[r2SCAN] layered hexagonal (held flat) AlN with Ga on 4.17% of the cation sites and Y on 4.17% of the cation sites, stress-free, one quasi-random Al44Ga2Y2N48 cell (remark: not checked against measurements): energy referenced to the wurtzite polymorph = 244.9 meV per formula unit
[r2SCAN] sphalerite-type GaN with Be and Sn occupying 25% and 25% of the cation sublattice, respectively, stress-free, one quasi-random Ga24Be12Sn12N48 cell (remark: not checked against measurements): energy referenced to the wurtzite polymorph = 15.1 meV per formula unit
[LDA] Zn0.67Mg0.33O with 2.08% of anion sites occupied by Se, in the layered hexagonal form held flat, stress-free, one quasi-random Zn32Mg16O47Se cell (remark: not checked against measurements): energy referenced to the wurtzite polymorph = 71.6 meV per formula unit
[PBEsol] zinc blende Zn0.67Mg0.33O doped with Zr on 2.08% of cation sites, charge-compensated by cation vacancies on 2.08% of cation sites, stress-free, one quasi-random Zn30Mg16ZrO48 cell (remark: not checked against measurements): energy referenced to the wurtzite polymorph = 38.3 meV per formula unit
[LDA] rs-Zn0.67Mg0.33O with 4.17% Hf and 4.17% charge-compensating vacancies on the cation sites, stress-free, one quasi-random Zn28Mg16Hf2O48 cell (remark: the same calculation in r2SCAN+rVV10 missed its lab check): energy referenced to the wurtzite polymorph = -12.3 meV per formula unit
[LDA] GaN with dual cation substitution by Zn (8.33%) and Sn (8.33%) in the layered-hexagonal (h-BN-type) phase, layers held planar, stress-free, one quasi-random Ga40Zn4Sn4N48 cell (remark: not checked against measurements): energy referenced to the wurtzite polymorph = 421.4 meV per formula unit
[HSE06 on r²SCAN+rVV10 geometries] rock salt-type GaN:Zn,Sn (12.5% Zn, 12.5% Sn, relative to all cations), stress-free, one quasi-random Ga36Zn6Sn6N48 cell (remark: the same calculation in r2SCAN+rVV10 missed its lab check): energy referenced to the wurtzite polymorph = 793.8 meV per formula unit
[LDA] GaN with dual cation substitution by Mg (37.5%) and W (12.5%) in the layered-hexagonal (h-BN-type) phase, layers held planar, stress-free, one quasi-random Ga24Mg18W6N48 cell (remark: not checked against measurements; an electronic state is unsure): energy referenced to the wurtzite polymorph = 101.5 meV per formula unit
[HSE06 on r²SCAN+rVV10 geometries] ZnO with dual cation substitution by Li (25%) and Ga (25%) in the layered-hexagonal (h-BN-type) phase, layers held planar, stress-free, one quasi-random Zn24Li12Ga12O48 cell (remark: not checked against measurements): energy referenced to the wurtzite polymorph = 86.9 meV per formula unit
[r2SCAN] rock salt-type AlN:Mg,Hf (25% Mg, 25% Hf, relative to all cations), stress-free, one quasi-random Al24Mg12Hf12N48 cell (remark: the same calculation in r2SCAN+rVV10 missed its lab check): energy referenced to the wurtzite polymorph = 135.1 meV per formula unit
[HSE06 on r²SCAN+rVV10 geometries] sphalerite-type AlN with As on 8.33% of the anion positions, stress-free, Al48N44As4 cell (remark: not checked against measurements): energy referenced to the wurtzite polymorph = 46.3 meV per formula unit
[r2SCAN] layered hexagonal (held flat) AlN with P on 8.33% of the anion sites, stress-free, Al48P4N44 cell (remark: not checked against measurements): energy referenced to the wurtzite polymorph = 365.0 meV per formula unit
[r²SCAN+rVV10] GaN with dual cation substitution by Be (12.5%) and Sn (12.5%) in the layered-hexagonal (h-BN-type) phase, layers held planar, stress-free, one quasi-random Ga36Be6Sn6N48 cell (remark: not checked against measurements): energy referenced to the wurtzite polymorph = 412.3 meV per formula unit
[PBEsol] zinc blende Zn0.67Mg0.33O doped with La on 12.5% of cation sites, charge-compensated by cation vacancies on 6.25% of cation sites, stress-free, one quasi-random Zn23Mg16La6O48 cell (remark: not checked against measurements): energy referenced to the wurtzite polymorph = 21.7 meV per formula unit
[PBEsol] rock salt-type GaN:Li,Hf (2.08% Li, 4.17% Hf, relative to all cations), stress-free, one quasi-random Ga45Hf2LiN48 cell (remark: the same calculation in r2SCAN+rVV10 missed its lab check): energy referenced to the wurtzite polymorph = 740.0 meV per formula unit
[PBEsol] AlN with dual cation substitution by Li (8.33%) and Ta (8.33%) in the layered-hexagonal (h-BN-type) phase, layers held planar, stress-free, one quasi-random Al40Li4Ta4N48 cell (remark: not checked against measurements): energy referenced to the wurtzite polymorph = 45.1 meV per formula unit